Simulation summary

Compound  Symmetry  System  Functional  Remark  Result
3C-SiC  -  point defect Pb(C)  DD-RSH-CAM  -  photoluminescence linewidth at 300 K for recombination of a valence-band hole with the defect in charge state 0 0.41 eV
ordered Ga0.125Al0.875N  Cm  point defect Zn(Al), atomically ordered alloy, substitution at the 2a Wyckoff site, 4 neighbouring N atoms, average site–N distance 1.90 Å  HSE06  not checked against measurements  PL FWHM (300 K, electron capture, initial charge 0) 0.51 eV
ordered Sc0.125Al0.875N  Cm  point defect Mg(Sc), atomically ordered alloy  HSE06  not checked against measurements  PL FWHM (300 K, electron capture, initial charge 0) 0.58 eV
h-BN  P63/mmc  point defect C(i)  DD-RSH-CAM  a lower state may be missing; this method missed its lab check on levels  PL FWHM (300 K, electron capture, initial charge 0) 0.67 eV